[RPBE at r2SCAN's lattice] quartz (SiO2) (space group P3221), complex of a substitutional N impurity at the O site and a substitutional C impurity at the Si site (NO–CSi), charge -1, C1 symmetry (remark: the structure may be metastable in r2SCAN): bond length C-N (at the defect) = 1.326 Å
[DFT (PBEsol)] tetragonal Ti2Cu (space group I4/mmm), r2SCAN structure: product ρλ of resistivity and mean free path (constant mean free path, along a) = 14.9 ×10⁻¹⁶ Ω m², product ρλ of resistivity and mean free path (constant mean free path, along c) = 17.0 ×10⁻¹⁶ Ω m², product ρλ of resistivity and mean free path (constant mean free path, from the conductivity's mean over directions) = 15.6 ×10⁻¹⁶ Ω m²
[rev-vdW-DF2] Co(CO)3(NO) adsorbed on bare NiAl(110), coverage 1.08 per nm², intact: shortest bond from adsorbate C to surface Ni = 1.91 Å
[r2SCAN + spin-orbit coupling] orthorhombic LuPt (space group Pnma), r2SCAN structure, axes b < c < a: product ρλ of resistivity and mean free path (constant mean free path, along a) = 16.4 ×10⁻¹⁶ Ω m², product ρλ of resistivity and mean free path (constant mean free path, along b) = 13.0 ×10⁻¹⁶ Ω m², product ρλ of resistivity and mean free path (constant mean free path, along c) = 25.6 ×10⁻¹⁶ Ω m², product ρλ of resistivity and mean free path (constant mean free path, from the conductivity's mean over directions) = 16.9 ×10⁻¹⁶ Ω m²
[r2SCAN+rVV10] one Ru atom on free-standing monolayer 1H-WSe2 with two Se vacancies, one in each face and as close as they can be, at the transition state for passing through: distance from the sheet's mid-plane = 0.00 Å, Bader charge of Ru = -0.46 e, Hirshfeld moment of Ru = 1.03 μB, net spin moment = 2 μB, shortest Ru-W distance = 2.29 Å, deformation energy of the sheet = 4.31 eV
[HSE06 hybrid DFT] beta-Si3N4 (space group P63/m), N on Si's site, net spin 1 μB at charge -2 and 0 μB at charge -3 (remark: such values missed their lab check): relaxation energy (charge -2, from the geometry of charge -3) = 1.99 eV, Huang Rhys factor (charge -2, from the geometry of charge -3) = 35, effective phonon energy (charge -2, along the -2/-3 configuration coordinate) = 53 meV, relaxation energy (charge -3, from the geometry of charge -2) = 1.74 eV, Huang Rhys factor (charge -3, from the geometry of charge -2) = 24, effective phonon energy (charge -3, along the -2/-3 configuration coordinate) = 68 meV
[PBEsol + Boltzmann transport] cubic ScNi2Ga (space group Fm-3m) (remark: the same calculation in r2SCAN missed its lab check; the phonons aren't converged): phonon-limited resistivity at 295 K = 19.4 μΩ cm, phonon-limited resistivity at 373 K = 24.6 μΩ cm, phonon-limited resistivity at 673 K = 44.2 μΩ cm
[rev-vdW-DF2] NEt3 adsorbed on TiN(111), with a full layer of O in the places of the next N, coverage 1.08 per nm², intact (remark: not checked against measurements; an idealized termination; a bond of the surface opens): adsorption energy (negative if bound) = -1.10 eV